First-principles data

- CdZnO2 (space group P3m1), (11-20) surface, 5.1 Å film: r²SCAN E_vac − E_CBM 4.5 eV
- LiAgF4(001) surface (space group P21/c), thickness t = 12.1 Å: PBE+D3(BJ) E_vac − E_CBM 8.0 eV
- B3P2N (space group Cmcm), ultrathin sheet, 2 monolayers: r²SCAN E_vac − E_CBM 4.0 eV
- NbNO(110) surface (space group I41md), thickness t = 7.0 Å: PBE E_vac − E_CBM 4.5 eV
- AuHO2 (space group Pmn21), ultrathin sheet, 5 monolayers: HSE06@PBE (remark: doubtful) E_vac − E_CBM 4.9 eV
- Ga8Se7S (space group Cm), ultrathin sheet, 1L nanosheet: HSE06@PBE (remark: doubtful) E_vac − E_CBM 3.5 eV
- cadmium silicon arsenide (CdSiAs2), slab cut parallel to the (11-20) plane, ~8 Å thick, indexed on the ordered crystal's axes, outermost As replaced by P: PBE E_vac − E_CBM 4.6 eV
- SnBiSbTe4 (space group R3m), ultrathin sheet, 1L nanosheet: LDA (remark: doubtful) E_vac − E_CBM 4.5 eV
- InGaS3 (space group Cm), (010) surface, 7.6 Å film: PBE E_vac − E_CBM 4.6 eV
- α-quartz SiO2 (space group P3221), (0001) surface, 7.3 Å film: HSE06@PBE E_vac − E_CBM 4.3 eV; vs measured: SiO2 (amorphous): electron affinity = 0.9 eV (300 K, approximate)
- SnGeTe2, ultrathin sheet: RPBE (remark: doubtful) E_vac − E_CBM 3.2 eV
- half-Heusler TiPtGe(110) surface (space group F-43m), thickness t = 12.5 Å: PBE E_vac − E_CBM 4.1 eV